SrNi2AsN [Cmcm, no. 63] by DFT (r2SCAN) => Sr 4d contribution to N(E_F) in states per eV per Sr atom 0.14, Ni 3d contribution to N(E_F) in states per eV per Ni atom 0.62, As 4s contribution to N(E_F) in states per eV per As atom 0.029, As 4p contribution to N(E_F) in states per eV per As atom 0.37, N 2p contribution to N(E_F) in states per eV per N atom 0.35
Th2U2N7 [Fd-3m] by DFT (r2SCAN) => 450 nm reflectance 38 %, 550 nm reflectance 31 %, 633 nm reflectance 27 %, 650 nm reflectance 26 %